Computed values

Q: What does DFT (PBE) give for Cs$_2$RbBr$_3$ (cesium rubidium bromide) (I4/mmm) (lattice fixed to that of Cs$_2$RbCl$_3$) (remark: without LO-TO splitting)?
A: The ω$_{max}$(Γ) is 99 1/cm.